Calculated properties

Calculations on orthorhombic MgTaN2 (Cmcm) (temperature: 1600) with PET-MAD yield a maximum minus minimum axial CTE (300–1600 K, uMLIP MD) of 1.9 ×10⁻⁶ K⁻¹.
Calculations on V3BC2 (C2) (temperature: 1600) with PET-MAD yield a maximum minus minimum axial CTE (300–1600 K, uMLIP MD) of 1.6 ×10⁻⁶ K⁻¹.